{"formula": "gas-phase reaction Co(EtCp)2 → Co(EtCp) + EtCp", "xc": "a collision-limit estimate on PBE0-D3(BJ) with Lindemann falloff", "remark": "not checked against measurements; a ground state's spin is unsure", "common logarithm of an upper bound to k in s⁻¹ at 300 °C, N₂ bath gas at 100 Pa": -10.3}
{"formula": "the gas-phase reaction Co(Me-amd)2 → Co(Me-amd) + Me-amd", "case": "Me-amd: N,N'-dimethylacetamidinate", "xc": "a collision-limit estimate on ωB97M-V//PBE0-D3(BJ) with Lindemann falloff", "remark": "not checked against measurements; a ground state's spin is unsure", "common logarithm of an upper bound to k in s⁻¹ at 300 °C, N₂ bath gas at 100 Pa": -16.6}
{"formula": "gas-phase reaction Al(EtCp)(CH3)2 → AlH(CH3)2 + cyclo[C(CHCH3)CHCHCHCH]", "xc": "transition-state theory on ωB97M(2)//PBE0-D3(BJ) with Lindemann falloff", "remark": "the same calculation in ωB97M-V missed its lab check on main-group rates; the saddle lies below the separated products; a bond opens before this saddle, over an unknown barrier", "common logarithm of an upper bound to k in s⁻¹ at 300 °C, N₂ bath gas at 100 Pa": -2.9}
{"formula": "gas-phase reaction Ir(hfac)(CO)2 → Ir(hfac)(CO) + CO", "case": "hfac: hexafluoroacetylacetonate", "xc": "a collision-limit estimate on r2SCAN-D4//PBE0-D3(BJ) with Lindemann falloff", "remark": "not checked against measurements", "common logarithm of an upper bound to k in s⁻¹ at 300 °C, N₂ bath gas at 100 Pa": -9.8}
{"formula": "gas-phase reaction Al(CH3)3 → Al(CH3)2 + CH3", "xc": "a collision-limit estimate on PBE0-D3(BJ) with Lindemann falloff", "remark": "not checked against measurements", "common logarithm of an upper bound to k in s⁻¹ at 300 °C, N₂ bath gas at 100 Pa": -12.5}
{"formula": "gas-phase reaction iPr-dad → CH3CH(CH3)NCHCHN + CH3CHCH3", "case": "iPr-dad: 1,4-diisopropyl-1,4-diazabutadiene", "xc": "a collision-limit estimate on r2SCAN-D4//PBE0-D3(BJ) with Lindemann falloff", "remark": "not checked against measurements", "common logarithm of an upper bound to k in s⁻¹ at 300 °C, N₂ bath gas at 100 Pa": -4.8}
{"formula": "gas-phase reaction RhCl3 → RhCl2 + Cl", "xc": "a collision-limit estimate on CCSD(T)//PBE0-D3(BJ) with Lindemann falloff", "remark": "not checked against measurements; a ground state's spin is unsure; the program warned about an electronic state; the products need a change of spin", "common logarithm of an upper bound to k in s⁻¹ at 300 °C, N₂ bath gas at 100 Pa": -9.4}
{"formula": "gas-phase reaction Al(CH3)I2 → AlI2 + CH3", "xc": "a collision-limit estimate on CCSD(T)//PBE0-D3(BJ) with Lindemann falloff", "remark": "not checked against measurements", "common logarithm of an upper bound to k in s⁻¹ at 300 °C, N₂ bath gas at 100 Pa": -12.7}